DFT results

Task: estimate the r²SCAN+rVV10 result for Fm-3m Ag(110) on R-3m NaScO2(10-14), fit 2.
Answer: minimum distance across the interface d_min 2.33 Å and interface dipole potential 1.51 eV

Q: What does r²SCAN+rVV10 with HSE06 band edges give for a Mo(100) [Im-3m]/BaZnOS(010) [Cmcm] stack (remark: this method failed a lab check: a barrier's change between two metals on one substrate)?
A: The n-SBH is 0.552 eV and the p-SBH is 2.83 eV.

Q: What does HSE06 + spin-orbit coupling give for Cd0.0625Mg0.9375Se/InAs on InAs(110) (remark: this method failed a lab check: barrier for electrons)?
A: The Ec(InAs) - Ec(Cd0.0625Mg0.9375Se) is -1.15 eV.

Q: What does r²SCAN+rVV10 with HSE06 band edges give for SrZrO3(100) [Pm-3m] covered by BaMg2P2(10-11) [P-3m1]?
A: The Ev(BaMg2P2) - Ev(SrZrO3) is 2.81 eV and the Ec(BaMg2P2) - Ec(SrZrO3) is -0.278 eV.

Q: What does r²SCAN+rVV10 with HSE06 band edges give for Cu2SiSe3(010) [Cc] covered by TbNiSb(110) [F-43m] (remark: 4f levels left out)?
A: The Ev(TbNiSb) - Ev(Cu2SiSe3) is 0.546 eV and the Ec(TbNiSb) - Ec(Cu2SiSe3) is -0.420 eV.

Task: estimate the r²SCAN with HSE06 band edges result for OsPt deposited on ZrO2 (remark: a learned potential made the glass; doubtful).
Answer: p-SBH 3.11 eV

Task: estimate the r²SCAN+rVV10 with HSE06 band edges result for a RuO2(101) [P42/mnm]/AlWO4(20-1) [C2/m] stack (remark: this method failed a lab check: a barrier's change between two metals on one substrate).
Answer: n-SBH 0.334 eV and p-SBH 2.00 eV

Task: estimate the r²SCAN+rVV10 result for I4/mcm Ta5Si3(101) on I4/mmm TiGa3(112), fit 2.
Answer: work per unit area to separate the interface into two free surfaces 3.52 J/m^2, minimum distance across the interface d_min 2.55 Å and work function of Ta5Si3 minus that of TiGa3 -0.234 eV

Task: estimate the r²SCAN+rVV10 result for Fm-3m ZrO2(111) on R-3m Sb2Te3(0001).
Answer: work per unit area to separate the interface into two free surfaces 0.374 J/m^2, minimum distance across the interface d_min 2.95 Å and interface dipole potential 0.225 eV

Q: What does r²SCAN+rVV10 give for RhSi(110) [P213] on YPtSb(110) [F-43m]?
A: The minimum distance across the interface d_min is 2.44 Å and the interface dipole potential is 1.58 eV.

Task: estimate the r²SCAN+rVV10 result for HfGe2(010) [Cmcm] on Cu(110) [Fm-3m], lattice match 2.
Answer: work per unit area to separate the interface into two free surfaces 3.26 J/m^2, minimum distance across the interface d_min 2.46 Å and work function of HfGe2 minus that of Cu -0.672 eV

Task: estimate the r²SCAN+rVV10 result for Pnma LaScO3(001) on Pn-3m Cu2O(110).
Answer: work per unit area to separate the interface into two free surfaces 1.45 J/m^2, minimum distance across the interface d_min 1.85 Å and interface dipole potential -1.31 eV

Q: What does r²SCAN+rVV10 give for Ag(111) [Fm-3m] on ZnP2(001) [P43212]?
A: The minimum distance across the interface d_min is 2.54 Å and the interface dipole potential is 0.308 eV.

Q: What does r²SCAN+rVV10 with HSE06 band edges give for P63/mmc TiSe(10-10) on P2/c YTaO4(11-1) (remark: this method failed a lab check: a barrier's change between two metals on one substrate)?
A: The n-SBH is 0.923 eV and the p-SBH is 4.71 eV.

Task: estimate the r²SCAN+rVV10 result for Fm-3m Al(111) on F-43m ScNiSb(110) (remark: this method failed a lab check: work of separation).
Answer: work per unit area to separate the interface into two free surfaces 1.86 J/m^2

Task: estimate the r²SCAN+rVV10 result for Na(110) [Im-3m] on RbCaF3(110) [Pm-3m] (remark: this method failed a lab check: work of separation).
Answer: work per unit area to separate the interface into two free surfaces 0.424 J/m^2

Q: What does r²SCAN+rVV10 give for Ga2AsP(100) [P-4m2] [zincblende (110)] on Sr3As4(010) [Fdd2]?
A: The work per unit area to separate the interface into two free surfaces is 0.815 J/m^2, the minimum distance across the interface d_min is 2.47 Å and the interface dipole potential is 1.37 eV.

Task: estimate the r²SCAN+rVV10 result for I4/m Zr5Te4(110) on Fd-3m YIr2(100), fit 2.
Answer: work per unit area to separate the interface into two free surfaces 2.10 J/m^2, minimum distance across the interface d_min 2.47 Å and work function of Zr5Te4 minus that of YIr2 -1.24 eV

Q: What does r²SCAN+rVV10 give for Sr3P2O8(01-12) [R-3m] on Ba2ZnSb2(110) [Ibam], lattice match 2?
A: The work per unit area to separate the interface into two free surfaces is 0.604 J/m^2, the minimum distance across the interface d_min is 2.53 Å and the interface dipole potential is -0.133 eV.

Task: estimate the r²SCAN+rVV10 with HSE06 band edges result for TiO2(100) [P42/mnm] covered by Si3Ge(210) [P-4m2] [diamond structure (310)].
Answer: Ev(Si3Ge) - Ev(TiO2) 2.70 eV and Ec(Si3Ge) - Ec(TiO2) 0.150 eV

Task: estimate the r²SCAN+rVV10 with HSE06 band edges result for Ibam SiSe2(110) on P21/c La2Si2O7(001).
Answer: Ev(SiSe2) - Ev(La2Si2O7) 0.883 eV and Ec(SiSe2) - Ec(La2Si2O7) -3.41 eV

Q: What does DFT (r2SCAN) give for amorphous Al0.7Dy0.3O1.5 on GaN (remark: a learned potential made the glass)?
A: The mass density of the insulator is 4.76 g/cm3 and the ε∞ of the gate dielectric is 3.00.

Task: estimate the r²SCAN+rVV10 result for TaN(10-11) [P-6m2] on ZrMo2O8(001) [C2/c].
Answer: minimum distance across the interface d_min 1.91 Å and interface dipole potential -0.759 eV

Task: estimate the r²SCAN+rVV10 result for Fd-3m LiZn(110) on Pnma MoGe2(001), fit 2.
Answer: work per unit area to separate the interface into two free surfaces 2.61 J/m^2, minimum distance across the interface d_min 2.51 Å and work function of LiZn minus that of MoGe2 -0.705 eV